Crystal, System, Method, Remark, Result
gaseous Pt(acac), name: (acetylacetonato)platinum, binary-encounter-Bethe (BEB) theory on Hartree-Fock orbitals with an ωB97M-V threshold, not checked against measurements, total electron-impact ionization cross section at 8 eV 0.0382 Å²; total electron-impact ionization cross section at 10 eV 0.398 Å²
gaseous RuH(PF3)2, name: hydridobis(trifluorophosphine)ruthenium, binary-encounter-Bethe (BEB) theory on G0W0 levels//ωB97X-D3(BJ), not checked against measurements, total electron-impact ionization cross section at 8 eV 0.0297 Å²; total electron-impact ionization cross section at 10 eV 0.321 Å²; total electron-impact ionization cross section at 12 eV 1.07 Å²; total electron-impact ionization cross section at 15 eV 2.45 Å²; total electron-impact ionization cross section at 20 eV 5.44 Å²; total electron-impact ionization cross section at 30 eV 11.0 Å²
gaseous Ti(OiPr)2, name: diisopropoxotitanium, binary-encounter-Bethe (BEB) theory on G0W0 levels//ωB97X-D3(BJ), not checked against measurements, total electron-impact ionization cross section at 8 eV 0.230 Å²; total electron-impact ionization cross section at 10 eV 0.614 Å²; total electron-impact ionization cross section at 12 eV 1.60 Å²; total electron-impact ionization cross section at 15 eV 4.09 Å²; total electron-impact ionization cross section at 20 eV 9.68 Å²; total electron-impact ionization cross section at 30 eV 17.7 Å²
gaseous Bi(vinyl), name: vinylbismuth, binary-encounter-Bethe (BEB) theory on G0W0 levels//ωB97X-D3(BJ), not checked against measurements, total electron-impact ionization cross section at 8 eV 0.0340 Å²; total electron-impact ionization cross section at 10 eV 0.809 Å²; total electron-impact ionization cross section at 12 eV 2.01 Å²; total electron-impact ionization cross section at 15 eV 3.67 Å²; total electron-impact ionization cross section at 20 eV 6.06 Å²; total electron-impact ionization cross section at 30 eV 9.02 Å²
gaseous TeH(tBu), name: (tert-butyl)hydridotellurium, binary-encounter-Bethe (BEB) theory on G0W0 levels//ωB97X-D3(BJ), not checked against measurements, total electron-impact ionization cross section at 8 eV 0.0150 Å²; total electron-impact ionization cross section at 10 eV 0.779 Å²; total electron-impact ionization cross section at 12 eV 1.80 Å²; total electron-impact ionization cross section at 15 eV 4.01 Å²; total electron-impact ionization cross section at 20 eV 8.17 Å²; total electron-impact ionization cross section at 30 eV 13.7 Å²
gaseous TaH2F, name: fluorodihydridotantalum, binary-encounter-Bethe (BEB) theory on G0W0 levels//ωB97X-D3(BJ), not checked against measurements, total electron-impact ionization cross section at 8 eV 0.00770 Å²; total electron-impact ionization cross section at 10 eV 0.367 Å²; total electron-impact ionization cross section at 12 eV 0.873 Å²; total electron-impact ionization cross section at 15 eV 2.04 Å²; total electron-impact ionization cross section at 20 eV 3.80 Å²; total electron-impact ionization cross section at 30 eV 5.92 Å²
gaseous Fe(CO)3(py), name: tricarbonyl(pyridine)iron, binary-encounter-Bethe (BEB) theory on Hartree-Fock orbitals with an ωB97M-V threshold, not checked against measurements, total electron-impact ionization cross section at 8 eV 0.385 Å²; total electron-impact ionization cross section at 10 eV 0.986 Å²; total electron-impact ionization cross section at 12 eV 1.57 Å²; total electron-impact ionization cross section at 15 eV 2.81 Å²; total electron-impact ionization cross section at 20 eV 6.11 Å²; total electron-impact ionization cross section at 30 eV 12.7 Å²
gaseous TaF3(NH2), name: amidotrifluorotantalum, binary-encounter-Bethe (BEB) theory on G0W0 levels//ωB97X-D3(BJ), not checked against measurements, total electron-impact ionization cross section at 8 eV 0.0271 Å²; total electron-impact ionization cross section at 10 eV 0.219 Å²; total electron-impact ionization cross section at 12 eV 0.483 Å²; total electron-impact ionization cross section at 15 eV 0.990 Å²; total electron-impact ionization cross section at 20 eV 2.92 Å²; total electron-impact ionization cross section at 30 eV 6.09 Å²
gaseous W(OMe)3, name: trimethoxotungsten, binary-encounter-Bethe (BEB) theory on G0W0 levels//ωB97X-D3(BJ), not checked against measurements, total electron-impact ionization cross section at 8 eV 0.964 Å²; total electron-impact ionization cross section at 10 eV 1.96 Å²; total electron-impact ionization cross section at 12 eV 3.09 Å²; total electron-impact ionization cross section at 15 eV 5.30 Å²; total electron-impact ionization cross section at 20 eV 9.61 Å²; total electron-impact ionization cross section at 30 eV 15.7 Å²
gaseous NbO(OMe)2, name: dimethoxooxoniobium, binary-encounter-Bethe (BEB) theory on G0W0 levels//ωB97X-D3(BJ), not checked against measurements, total electron-impact ionization cross section at 8 eV 0.0564 Å²; total electron-impact ionization cross section at 10 eV 0.301 Å²; total electron-impact ionization cross section at 12 eV 0.817 Å²; total electron-impact ionization cross section at 15 eV 2.49 Å²; total electron-impact ionization cross section at 20 eV 5.80 Å²; total electron-impact ionization cross section at 30 eV 10.6 Å²